Computed values

| Compound | Symmetry | Case | Theory | Remark | Result |
|---|---|---|---|---|---|
| bcc tungsten | - | diffusion of the Mg_{W}-Vac_{W} complex, path: the lowest for long-range travel | r2SCAN | the same calculation in PBEsol missed its lab check | minimum eigenvalue of ΔP_ij = P_ij(saddle) − ⟨P_ij(ground state)⟩, averaged over orientations, P being the elastic dipole tensor (positive for expansion) -3.4 eV; middle principal value of the elastic dipole difference between the transition state and the orientational average of the ground state, positive for expansion 2.8 eV; max. principal value of the migration dipole tensor, transition state minus orientational average of the ground state (> 0 for expansion) 5.9 eV |
| indium gallium oxide (amorphous, 1 In per 5 Ga) | - | O atom (neighbours Ga at 1.89 Å (which has 4 O), Ga at 1.89 Å (4 O), Ga at 1.94 Å (3 O); 3.2 Å from the defect) at an O vacancy holding one H (charge 0; as H on metal; the missing O was bonded to 1 In and 2 Ga; nearest metals Ga at 1.8 Å, Ga at 2.0 Å, In at 2.1 Å, Ga at 3.6 Å and Ga at 3.6 Å) | LAK on r2SCAN geometries | not checked against measurements; a learned potential made the glass; it may ionize in a larger cell; this form is never the stable one in HSE06 | isotropic ¹⁷O hyperfine constant a_iso -91.0 MHz; ¹⁷O hyperfine principal value (smallest in magnitude) -83.0 MHz; ¹⁷O hyperfine coupling A_yy (intermediate-magnitude principal value) -84.0 MHz; ¹⁷O hyperfine principal value (largest in magnitude) -105 MHz |
| SiCl4 adsorbed on fluorinated hexagonal La2O3(0001), with 15.0 F per nm² | - | coverage 0.83 per nm², intact | RPBE-D3//r2SCAN+rVV10 | not checked against measurements; one of several forms of this termination; the surface is metastable, as it has a lower form | E_ad (negative values indicate attraction to the surface) -0.38 eV |
| hydrogenated amorphous silicon carbide (a-SiC:H, 42 at.% H, Si40C44H60 cell) | - | one Ar atom, most stable site in a single supercell, center 2.85 Å from the nearest unperturbed host atom, shortest guest–host distance d(Ar–H) = 2.86 Å | rev-vdW-DF2 on r2SCAN+rVV10 geometries | not checked against measurements; the glass is a bond-switching model | incorporation energy E_inc (free-gas reference, negative means bound) -0.30 eV |
| α-quartz silica | No. 154 | magnesium-nitrogen pair (Mg_{Si}–N_{O}), charge -1, spin 1, about C1 symmetry, nucleus: N with 1 Si at 1.76 Å and 1 Mg at 2.12 Å, part of the defect and with the most spin | r2SCAN on HSE06 geometries | in a test radical the isotropic part was over 25% off the all-electron value | isotropic hyperfine parameter A_iso of ¹⁴N 42.0 MHz; ¹⁴N anisotropic hyperfine constant b (A∥ = a + 2b) -21.7 MHz |
| gallium zinc oxide (amorphous, 1 Ga per 5 Zn) | - | O atom (bonded to 4 Zn; 3.96 Å from the defect) at interstitial H (charge +1; as a hydroxyl; nearest metals Zn at 2.4 Å, Zn at 2.6 Å, Zn at 2.6 Å, Zn at 3.0 Å and Ga at 3.0 Å) | r2SCAN | such values missed their lab check; a learned potential made the glass | ¹⁷O NMR quadrupolar coupling parameter C_Q -1.47 MHz; η (EFG) 0.76 |
| BN | F-43m | intrinsic stacking fault on (111), under 3% tensile strain along the plane's normal, counting the work against that constant stress | LDA on r2SCAN geometries | - | electron potential-energy step across the fault, towards the cation face 0.069 eV |
| cubic BAs | F-43m | interstitial Ta, charge +1 | PBEsol | from a small supercell, whose images affect the defect strongly | Ta–As distance (4th to 6th nearest As atoms) 2.63 angstrom; radial spring constant between tantalum and the 4th to 6th closest arsenic atoms 8.1 eV/Å² |